Simulation summary

## amorphous In-Zn-O with In:Zn = 1:5, Zn atom (bonded to 4 O at 1.92 to 2.01 Å), quenched sample no. 1, free of defects
HSE06 on r2SCAN geometries results
remark: such values missed their lab check; a learned potential made the glass
zinc-67 quadrupolar coupling C_Q: 31.3 MHz

## an O vacancy in amorphous In-Ga-Zn oxide (In:Ga:Zn = 1:3:2), mean over 3 sites with 2 Ga + 1 Zn around the O site
HSE06 hybrid DFT results
remark: a learned potential made the glass; probably too shallow; leaves out levels buried in the valence band
occupied KS defect level relative to the CBM, charge state 0: -2.32 eV

## amorphous HfO2 with 6.7 OH per nm², (cyclopentadienyl)tris(dimethylamido)hafnium adsorbed on a full inhibitor layer of ethanol (bound by EtOH + OH* → C2H5O* + H2O; 5.9 per nm²), 1.19 nm² cell, gas at 10 Pa
transition-state theory on optB88-vdW//r2SCAN+rVV10 results
remark: not checked against measurements; one patch of a glass that a learned potential made; with estimated vibrations
log10 of the equilibrium fractional coverage by the intact molecule at 250 °C, ignoring reactions: -5.9

## H interstitial in 3:1:2 (In:Ga:Zn) amorphous In-Ga-Zn oxide, mean of O bonded to 1 In and 2 Zn
r2SCAN meta-GGA results
remark: a learned potential made the glass; not checked against measurements
ΔE$_{site}$ relative to the average oxygen site (charge +1): -0.18 eV

## Co substituting for Si at the Σ3 (112)[1-10] symmetric tilt grain boundary in fluorite CoSi2, number of solute atoms per unit GB area = 2.89 nm⁻²
DFT (PBEsol) results
remark: the functionals differ on the solute's moment
m_Co, magnetic moment of the Co solute: 0.00 μ_B

## H at an interstitial site in amorphous Sn-Zn oxide (Sn:Zn = 1:2 at. ratio), q = +1, O–H group with O–Zn = 2.05, 2.06 Å, O–Sn = 2.60 Å, H···O = 2.14 Å to the next O
r2SCAN meta-GGA results
remark: a learned potential made the glass; this method's wavenumbers just missed their lab check
harmonic vibrational frequency of the O-H stretch: 3563 cm^-1
O-H bond length: 0.977 Å
Bader charge of H: 0.60 e

## the reaction Al(CH3CH(CH2)CH3)* → Al* + CH3CH(CH2)CH3* on Al-terminated Al3Ti(110)
rev-vdW-DF2 results
aluminum-carbon distance in the activated complex (bond being broken): 2.61 Å
magnitude of the imaginary frequency at the transition state in the rigid-slab approximation: 90 cm^-1
Bader charge on the adsorbate in the transition state (net): -0.75 e
ZPE correction to the forward barrier: -0.04 eV

## reaction Al(CH3)2(Cp)* → Al(CH3)(Cp)* + CH3* on Al/Rh-terminated RhAl(110)
harmonic transition-state theory on optB88-vdW//rev-vdW-DF2 results
remark: the same calculation in rev-vdW-DF2 missed its lab check on barriers
log10 of the forward rate coefficient in s⁻¹ at 200 °C: 11.2
log10 of the forward rate coefficient in s⁻¹ at 300 °C: 11.5
log10 of the forward rate coefficient in s⁻¹ at 400 °C: 11.7
log10(k$_{rev}$/s⁻¹) at 300 °C, per site at unit coverages: 9.6
log10 of the reactive sticking probability at 300 °C: 0.0

## gaseous Te(SH)2⁻, doublet, anion of: bis(sulfanyl)tellurium
ωB97X-D3(BJ) results
zero-point vibrational energy (ZPVE): 0.474 eV
lowest harmonic vibrational frequency: 77 cm^-1
highest harmonic vibrational frequency: 2749 cm^-1

## removal of CF$_{3}$ from gaseous C$_{6}$F$_{12}$O to leave CF$_{3}$CFC(O)CF$_{2}$CF$_{3}$, parent molecule: perfluoro(2-methyl-3-pentanone)
B2GP-PLYP-D3(BJ)//ωB97X-D3(BJ) results
remark: not checked against measurements
ΔE$_{diss}$(0 K): 3.34 eV

## S adsorbed on clean Al(111), coverage 3.6 nm⁻², reaction H2S(g) → S(surface) + H2(g), A = 0.83 nm² per surface cell
RPBE//r2SCAN+rVV10 results
remark: r2SCAN+rVV10 missed its lab check
mean energy of reaction for building up this coverage from zero: -1.43 eV

## V_O near the HfO$_{2}$/Si(001) interface, 0.3 Å into the amorphous HfO2 from interface 1, the upper (001) face of Si against HfO2
HSE06 hybrid DFT results
remark: one site in one model; one charge is only metastable; the defect moves or rebonds away from this site; a nearby site is lower; a lower structure may be missing; this method missed its lab check
E$_{t}$ − E$_{v}$ (+2/0), Si: -0.21 eV